DFT results

Formula; Symmetry; Functional; Te 5p-band center vs. EF (occupied states) [eV]
tetragonal La5CaTe8; I-4, tetragonal; r2SCAN+rVV10; -3.80